Computed values

A gallium antisite on the nitrogen site (Ga_N) in wurtzite gallium mononitride (charge 0, spin 1, about C3v symmetry, nucleus: Ga with 4 Ga at 2.22 to 2.31 Å, part of the defect and with the most spin) was studied in HSE (remark: the isotropic part lacks core polarization), where its isotropic hyperfine parameter a(⁶⁹Ga) equals -97.0 MHz and its ⁶⁹Ga anisotropic hyperfine parameter b (A∥ = a + 2b) equals -69.3 MHz.